{"compound": "AlN", "space_group": "No. 186", "system": "ordered substitutional alloy with Mn occupying 1/8 of the Al sites, wurtzite structure, neutral Al7MnN8 cell of symmetry P3m1, in shear on (10-10) along [-12-10], other stresses relaxed", "method": "r2SCAN", "remark": "not checked against measurements; earlier instabilities weren't tested", "ideal shear strength τ_max (first peak of true stress vs. strain) [GPa]": 14.6, "critical engineering shear strain at the stress peak [%]": 21, "ideal shear strength change (τ_alloy − τ_host)/τ_host [%]": -26.8}